Computed values

1. Si(100)(2×1) with two H atoms per dimer (one on each Si), etch step (*Si)2(*SiH)SiH + F2(g) → (*Si)(*SiH)SiHF + *SiF (F2 breaking the Si-Si back bond; doped with P; P in place of a subsurface Si, two bonds from the site), 1.18 nm² surface cell: r2SCAN+rVV10 (remark: for very heavy doping, and the dopant's effect is uncertain by about 0.1 eV) dipole moment change Δμz per cell (z pointing out of the surface, after minus before the step, any volatile product removed) -0.16 e Å
2. Ge(100)-(2×1), with one H on each dimer atom, etch step (*Ge)2(*GeH)GeH + NF2(g) → (*Ge)2(*GeH)Ge• + NHF2(g) (NF2• taking H), 1.28 nm² cell: r2SCAN+rVV10 change in surface-normal dipole per cell at the TS vs. the pre-reaction surface (outward positive) -0.14 e Å, transition-state Hirshfeld charge of the reacting germanium atom 0.04 e, transition-state Hirshfeld charge of the reacting hydrogen atom -0.03 e, transition-state Hirshfeld charge of the reacting nitrogen atom 0.10 e, dipole moment change Δμz per cell (z pointing out of the surface, after minus before the step, any volatile product removed) -0.02 e Å
3. β-Si₃N₄(0001) slab with 6.0 NH₂ and 6.0 NH surface sites per nm², reaction N-H* + Si(NCO)4 → N-Si(NCO)3* + HNCO (first ligand exchange), 1.50 nm² supercell: r2SCAN+rVV10 change in slab dipole per cell along the outward normal from before to after the step, once any volatile product has left -0.56 e Å
4. clean anatase TiO₂ (101) surface, reaction MeOH → OMe* + H* (dissociative adsorption), 1.16 nm² supercell: r2SCAN+rVV10 dipole change Δp along the outward normal, adsorbed products vs. surface before the step 0.30 e Å
5. hydroxylated α-Al₂O₃(11̄02) slab with a terminal OH density of 4.1 nm⁻² and a bridging OH density of 4.1 nm⁻², etch step *Al + *OH + HF(g) → *Al-F + H2O(g) (HF turning OH into H2O), 1.22 nm² surface cell: r2SCAN+rVV10 dipole moment change Δμz per cell (z pointing out of the surface, after minus before the step, any volatile product removed) -0.26 e Å